Computed values

Ir2NiCuAl6 [Amm2], at 5 GPa / r2SCAN / D(E) averaged from about 0.2 eV below to about 0.2 eV above E$_F$: 0.310 states/eV per atom